* Mo–ring bond cleavage in adsorbed Mo(cyclo[C(CHCH₃)CHCHCHCHCH]) on Mo(321), giving Mo* and cyclo[C(CHCH₃)CHCHCHCHCH]*: r2SCAN+rVV10//rev-vdW-DF2 (remark: this method puts whole depositions too far uphill) reaction energy for separately adsorbed reactants and products -0.25 eV
* clean Ru(0001), reaction [C4H9O3P]H* + HfCp(NMe2)3 → [C4H9O3P]Hf(C5H5)(NMe2)2* + HNMe2 (HfCp(NMe2)3 = (cyclopentadienyl)tris(dimethylamido)hafnium) at a full inhibitor layer of butylphosphonic acid (bound by BuPO3H2 → PC4H10O3* + ½ H2; 5.7 per nm²), less one molecule per cell,, 1.57 nm² surface unit cell: rev-vdW-DF2//r2SCAN+rVV10 (remark: not checked against measurements; a spectator ligand has slipped on or left its metal; the reference layer relaxed to a lower form; the separated products may be too high) reaction energy to the fully separated products, referenced to the separated reactants 1.81 eV